First-principles data

NO on Si(110) terminated by one H atom per surface Si atom, coverage 0.80 per nm², reacted: its N on 2 Si, inserted into a surface bond, and in the surface 1 Si-Si bond opened by HSE06-D3//r²SCAN+rVV10 (remark: not checked against measurements; other products may be lower) -> reactive adsorption energy relative to the gas-phase molecule (negative = exothermic) -0.62 eV
clean Pt(111) surface, C atom (in C2H5Ga; bonded to 2 H, C and Ga) of reacted GaEt3 (split into C2H5Ga (on Pt) and 2 × C2H5 (on Pt)), adsorbed at an areal density of 0.94/nm² by r²SCAN+rVV10 (remark: other products may be lower) -> bonded C–H distance 1.09 Å, carbon–carbon bond length 1.53 Å, bonded C–Ga distance 1.95 Å, height h above the top non-H atom of the adsorbate-free slab 3.8 Å
reconstructed hydroxylated tetragonal SrTiO3(001), SrO-terminated, with OH bridging two Sr and lattice OH, after replacing 3.3 OH per nm² by Br, reaction OH(surface) + 1/2 Br2(g) → Br(surface) + 1/2 O2(g) + 1/2 H2(g), 1.21 nm² slab cell by RPBE//r²SCAN+rVV10 (remark: not checked against measurements) -> integral reaction energy at this coverage, averaged from zero coverage 0.92 eV
wurtzite GaN (P63mc), Be on Ga's site next to Sc on Ga's site, charge 0, Cs symmetry, local vibrational mode: the 3rd highest of 5, in a phonon gap by r²SCAN (remark: its lab check passed, but had no case like this) -> harm. freq. 459 1/cm
hydroxylated hexagonal La2O3(0001), with 10.0 OH per nm², band of the bend of OH bonded to three La (the highest in wavenumber of 3 such; one mode per cell) at the reacting site before the step O-HfCl3* + H2O → O-HfCl2(OH)* + HCl (earlier: HfCl4 binds at O-H and loses Cl as HCl), 1.2 nm² cell by rev-vdW-DF2 (remark: such values missed their lab check in r2SCAN+rVV10; one of several forms of this termination) -> harm. freq. 679 1/cm
monoclinic HfO2, Lu–Ta complex (Lu_Hf–Ta_Hf), most stable configuration of each charge state by DD-r²SCAN (remark: its two charges lie on unlike sites or axes; not checked against measurements) -> (0/−) defect level above the top of the valence band 5.22 eV, linear pressure coefficient of ε(0/-1) − E_VBM 21 meV/GPa, d(EC − ET)/dp, 0/-1 level -13 meV/GPa
gaseous [InF3]2, name: indium trifluoride dimer by G0W0@ωB97X-D3(BJ)//ωB97X-D3(BJ) (remark: not checked against measurements) -> EB of occupied level 14 (numbered from the HOMO, degenerate levels grouped) 37.6 eV
In-Ga-Zn oxide (amorphous, 3:1:1 metal atomic ratio), O atom (bonded to 2 In and 1 Ga; 3.60 Å from the defect) at interstitial H (charge -1; as H on metal; nearest metals In at 1.8 Å, In at 1.9 Å, In at 3.1 Å, In at 3.3 Å and Ga at 3.4 Å) by HSE06 on r²SCAN geometries (remark: such values missed their lab check; a learned potential made the glass; usually not the lowest form at this charge) -> ¹⁷O C_Q 4.47 MHz
β-Ga2O3, Fe–Li complex (Fe_Ga–Li_Ga), most stable configuration of each charge state by DD-r²SCAN (remark: not checked against measurements) -> relaxation volume at charge -1, Fermi level at the top of the valence band 0.6 Å³, relaxation volume in charge state -1 with the Fermi level at the conduction band minimum -6.6 Å³
In-Ga-Zn oxide (amorphous, 2:1:2 metal atomic ratio), O atom (bonded to 3 In and 1 Zn; 3.87 Å from the defect) at two interstitial H from a split H2 (charge 0; as one H on metal and a hydroxyl; the metals nearest to either H are Zn at 1.6 Å, In at 2.7 Å, In at 2.8 Å, Zn at 2.8 Å and In at 3.1 Å) by r²SCAN (remark: such values missed their lab check; a learned potential made the glass) -> ¹⁷O C_Q 2.20 MHz, asymmetry ηQ of the quadrupole coupling tensor 0.54
CuAu-I ordered InGaAs2 (P-4m2), S on As's site next to interstitial H, In and Ga in alternate (001) planes (the real alloy is mostly random), charge 0, Cs symmetry, local vibrational mode: the 2nd highest of 5, a bend or wag of H across its bond to Ga by r²SCAN -> fractional contribution of the defect's hydrogen atom to the kinetic energy of the mode 0.99, vibration angle of the defect's H atom with respect to the c-axis 90 degrees
ordered Ga0.5Al0.5Sb (P-4m2), Pd substituting for Ga (Pd_Ga), ordered alloy, elemental reference states for all atomic chemical potentials by rev-vdW-DF2 with HSE06 band edges (remark: a lower state may be missing; not checked against measurements) -> E_form (EF at midgap) 1.22 eV, defect charge state q (EF at midgap) -1 e